{"compound": "Mn10Sn3Si3", "space_group": "P-62m, no. 189", "method": "r²SCAN", "calculated density [g/cm³]": 6.82, "energy above the lowest-energy combination of other phases [meV/atom]": 159, "atomisation energy per atom [eV atom⁻¹]": 3.57, "D(E_F) [per eV per atom]": 0.44}
{"compound": "CuNb10N12", "space_group": "P-31m, no. 162", "method": "r²SCAN", "remark": "the magnetic order is undecided", "magnetization M [μ_B/atom]": 0.1}
{"compound": "ilmenite-type lithium metaarsenate", "system": "start: r²SCAN", "method": "G0W0 from r2SCAN", "smallest direct energy gap from single-shot GW with r²SCAN orbitals and eigenvalues [eV]": 7.13, "difference between the direct and fundamental band gaps (G0W0 from r2SCAN) [eV]": 0.25}
{"compound": "L12 scandium trialuminide (110) surface", "method": "LDA", "E_surf [J/m2]": 1.7}
{"compound": "Mg4Te3S", "space_group": "Pmm2, no. 25", "system": "S_i center", "method": "r2SCAN+rVV10", "interstitial sulfur binding energy [eV]": -0.45, "volume occupied by a single inserted S atom [Å³]": 11.8, "change in total magnetization of the cell upon insertion of one S atom [μ_B]": 0.00}
{"compound": "2H-gallium(III) arsenide (10-13) surface", "method": "r2SCAN+rVV10", "E_surf [J/m2]": 0.9, "expt.": "GaAs (F-43m): surface energy 0.76 J/m² (single crystal, (110) face, double cantilever beam)"}
{"compound": "Ag8Al8OS15", "space_group": "C2, no. 5", "system": "spin-paired calculation", "method": "r²SCAN", "average volume per atom [A^3/atom]": 21}
{"compound": "GdAlSi (110) surface", "space_group": "I4_1md, no. 109", "method": "r²SCAN", "E_surf [J/m2]": 1.2}
{"compound": "silver bismuth disulfide", "space_group": "R-3m, no. 166", "method": "r²SCAN", "DOS effective mass of electrons m_de [m_e]": 0.40, "valence-band DOS effective mass [m_e]": 1.66, "average effective mass of holes with the r²SCAN functional [m_e]": 0.32, "minimum energy separation to the next conduction band for states near the CBM [eV]": 1.52, "lightest principal electron mass [m_e]": 0.19, "electron effective mass in the heaviest direction [m_e]": 1.87}
{"compound": "CaNi5As2", "space_group": "Immm, no. 71", "method": "r²SCAN", "remark": "the magnetic order is undecided", "max. atomic moment [μ_B]": 0.24, "μ_0M_s [T]": 0.09, "abs(P(E_F)) [%]": 11, "magnetic energy difference ΔE = E_other − E_FM (lowest-energy other order) [meV per magnetic atom]": 2}
{"compound": "Sr2Rh3Cu", "space_group": "R-3m, no. 166", "method": "r²SCAN", "shear modulus [GPa]": 39, "Young modulus [GPa]": 104}
{"compound": "NaLa2Ag3Te8", "space_group": "P4mm, no. 99", "method": "r2SCAN+rVV10", "calculated density [g/cm³]": 6.78, "energy above the lowest-energy combination of other phases [meV/atom]": 18, "atomisation energy per atom [eV atom⁻¹]": 3.65, "D(E_F) [per eV per atom]": 0.21}
{"compound": "ZnAl2GeN4", "space_group": "Pmn21", "method": "the study of doping limits (r2SCAN, against HSE06's band edges)", "E_F − E_V at the p-type doping limit [eV]": 2.08, "n-type pinning energy below the CBM [eV]": 1.41}
{"compound": "Ti2InN", "space_group": "P63/mmc", "system": "(20-21) surface", "method": "PBEsol", "E_surf [J/m2]": 1.8}
{"compound": "KScTe2", "space_group": "R-3m, no. 166", "method": "r2SCAN+rVV10", "formation energy [eV atom⁻¹]": -1.5}
{"compound": "Tb5Ni2Bi", "space_group": "I4/mcm, no. 140", "method": "r²SCAN", "remark": "4f levels left out", "calculated band gap [eV]": 0.0}